compound	symmetry	system	method	result
trigonal CrMoN₂	P3̄m1	under biaxial strain of -1% in the (101̄0) plane	SevenNet-l3i5 (machine-learned potential)	volume 9.4 Å³/atom
monoclinic TiMo₃N₄	P2/m	under biaxial strain of +0.8% in the (001) plane	optB88-vdW	density of states within about 0.2 eV of the Fermi level 0.440 states/eV per atom